Computed values

Crystal  Space group  Case  Theory  Remark  Result
TiZn$_2$Ge  P4/mmm, tetragonal  -  PBEsol  -  density 7.214 g/cc; mean NN distance 2.682 Å; cell parameter a 3.793 Å; unit cell dimension c 4.020 Å; mean distance between the titanium site and the 12 closest atoms 2.736 Å
AlCl3  -  sheet, +3% biaxial strain in its plane  r²SCAN  -  energy relative to the unstrained structure 9.104 meV/atom; average in-plane stress (tensile positive) 1.615 N/m
AuGaSSe  Cm, monoclinic  +1% biaxial strain parallel to (001)  r²SCAN+D3(BJ)  -  volume per atom 22.4 Å³ per atom
Al$_4$P$_2$AsSb  Cm, monoclinic  -  MACE-MPA-0 (machine-learned potential)  -  volume per atom 23.2 Å³ per atom
Sn$_5$Ge$_{11}$  Pmm2, orthorhombic  -1.5% biaxial strain parallel to (010)  MACE-MPA-0 (machine-learned potential)  -  volume per atom 26.2 Å³ per atom
scandium aluminate (ScAlO$_3$)  C2/c, monoclinic  -  r²SCAN  -  directionally averaged hole effective mass (harmonic mean) 0.942 m_0
MnFeCo  I4mm  -1% uniaxial strain along [100]  PBEsol  -  mean density of states in a window of roughly ±0.2 eV centred on E$_F$ 1.135 states/eV per atom; average Fermi velocity 2.716 10⁵ m/s; maximum atom-resolved spin moment 2.380 Bohr magnetons; energy relative to the unstrained structure 0.538 meV/atom; applied uniaxial stress (σ > 0 for tension) -1.494 GPa
NbOBrI  -  freestanding sheet, +0.75% in-plane biaxial strain  PBE0@PBE  -  VBM depth below vacuum 6.20 eV
SbNbP2Cl2  P-6m2  -  PBE  doubtful: it includes the strain energy of another functional's geometry  formation energy -0.31 eV/atom
As$_3$Ga$_3$N$_4$Sb$_2$  P3m1, trigonal  at 3 GPa  r²SCAN+rVV10  -  volume per atom 16.2 Å³ per atom
Pb2Sn2O5Te  I422  at 2 GPa  optB88-vdW  -  mean density of states in a window of roughly ±0.2 eV centred on E$_F$ 0.183 states/eV per atom
TiMoN  C2, monoclinic  -  SevenNet-l3i5 (machine-learned potential)  -  shear sound speed (polycrystalline) 3.450 km s⁻¹; Debye temperature Θ$_D$ from the average sound velocity 500.9 K